Calculated properties

[HSE06] strontium calcium selenide (Sr2CaSe3) (Cmcm, No. 63): energy of mixing from CaSe and SrSe in the P63/mmc structure = 10.29 meV/atom